Calculated properties

compound & case & method & remark & O 1s XPS binding energy shift (initial-state approximation) referenced to the mean of all O sites in the defect-free film [eV] & O 1s binding energy shift in the initial-state approximation, relative to the same atom without the defect [eV] \\
\hline
am-InGaZnO$_{4}$ & O atom (bonded to 1 Ga and 2 Zn; 2.11 Å from the defect) at interstitial H (charge +1; as a hydroxyl; nearest metals Zn at 2.5 Å, Zn at 2.5 Å, In at 2.6 Å, Zn at 2.7 Å and Ga at 3.1 Å) & DFT (r2SCAN) & not checked against measurements; a learned potential made the glass; includes a lasting rearrangement of the glass; without the cell's charged background, about 0.2 eV higher per unit of positive charge; with the core hole its sign may differ & -0.16 & 0.02 \\